First-principles data

| crystal | case | functional | remark | overall permeation barrier along the optimal minimum-energy path (MEP) through the glass, referenced to the isolated gas species [eV] | diffusion activation energy ED (maximum along the most favourable pathway through the glass, measured from the most stable site) [eV] |
|---|---|---|---|---|---|
| As2Se3 glass | one CH4 molecule, diffusion bottleneck in a single cell, its center 1.76 Å from the closest atom of the guest-free glass, closest contact d(H–As) = 2.49 Å | PBE0-D3(BJ) on r²SCAN+rVV10 geometries | not checked against measurements; a learned potential made the glass; one of the path's saddles is unconfirmed, so the barrier may be too low; a lower path may be missing | 0.87 | 1.07 |
| Y2Si2O7 glass | one H2O molecule, at one cell's bottleneck, in a ring of 3 Y, 3 Si and 6 O atoms, centred 1.95 Å from the nearest atom of the undisturbed glass, closest contact H to O 1.47 Å | PBE0-D3(BJ) on r²SCAN+rVV10 geometries | not checked against measurements; a learned potential made the glass; for the intact gas, which may also react with the glass; a lower path may be missing | 0.89 | 2.30 |